Calculated properties

Calculations on CaAg4P2 in R-3m with MS2 (remark: doubtful: it includes the strain energy of another functional's geometry) yield a ΔEf of -0.23 eV atom⁻¹.
Calculations on NbRu5CuAl5 in I-4m2 with SevenNet-l3i5 (machine-learned potential) yield a ΔEf of -0.63 eV atom⁻¹.
Calculations on Zr3S2Te2Se2 in P1 (P1-type order, 60% pairs of dissimilar atoms) with GAM (remark: doubtful: it includes the strain energy of another functional's geometry) yield a ΔEf of -0.80 eV atom⁻¹.
Calculations on Ti3Ir2NiZn2Si in Amm2 with PBEsol yield a ΔEf of -0.67 eV atom⁻¹.
Calculations on ZrCrSe4 in P2/m with rev-vdW-DF2 yield a ΔEf of -0.86 eV atom⁻¹.
With MACE-MPA-0 (machine-learned potential), we obtain for Bi4S2SeTe3 in Imm2 a ΔEf of -0.09 eV atom⁻¹.
Calculations on In4Ge3 in R-3m with r2SCAN yield a ΔEf of 0.13 eV atom⁻¹.
With PBEsol, we obtain for Zn2SnSiAs4 in I-4 a ΔEf of -0.15 eV atom⁻¹.
With PBEsol, we obtain for Zr3Ta5N6 in C2/m a ΔEf of -1.25 eV atom⁻¹.
With AM05, we obtain for CrNi6Pb in P4/mmm (remark: doubtful: it includes the strain energy of another functional's geometry) a ΔEf of 0.11 eV atom⁻¹.
With LAK, we obtain for Pd5Bi in Cmme (remark: doubtful: it includes the strain energy of another functional's geometry) a ΔEf of -0.08 eV atom⁻¹.
With MACE-MPA-0 (machine-learned potential), we obtain for W4CoGaS8 in F-43m a ΔEf of -0.53 eV atom⁻¹.
Calculations on Sm3InO in Pm-3m with r2SCAN yield a ΔEf of -1.59 eV atom⁻¹.
Calculations on ScAl2Ga2N5 in Imm2 with PET-OMAD-S (machine-learned potential) yield a ΔEf of -1.14 eV atom⁻¹.
Calculations on SrPtTl6 in P4/mmm with AM05 (remark: doubtful: it includes the strain energy of another functional's geometry) yield a ΔEf of -0.09 eV atom⁻¹.
With RPA@r²SCAN, we obtain for MoInO2 in R-3m a ΔEf of -1.33 eV atom⁻¹.